DFT results

Calculations on Zr11VO24 (Pmm2) (+3% biaxial strain in the (001) plane) with PBE (remark: doubtful: the gap is so narrow that the bands may be inverted) yield a me* of 3.02 mₑ.

Calculations on ReNb₂WS₈ (P-6m2) with optB88-vdW yield an electronic density of states near the Fermi level (within about 0.4 eV) of 0.537 states/eV per atom.